DFT results

## Rb₃Ac₂PuTe₆ (No. 12)
r2SCAN+rVV10 shifted to the HSE06 gap results
calculated absorption onset energy minus bandgap: 0.33 eV
absorption threshold for vertical transitions at α = 10 μm⁻¹: 3.61 eV
direct-transition absorption coefficient α(589 nm): 0.00 per μm
ideal solar cell efficiency for a 0.5 μm thick absorber with direct absorption only: 9.4 %

## CaSc₂SiN₄ (No. 63)
r2SCAN shifted to the HSE06 gap results
calculated absorption onset energy minus bandgap: 0.58 eV
absorption threshold for vertical transitions at α = 10 μm⁻¹: 3.66 eV
direct-transition absorption coefficient α(589 nm): 0.00 per μm
ideal solar cell efficiency for a 0.5 μm thick absorber with direct absorption only: 5.7 %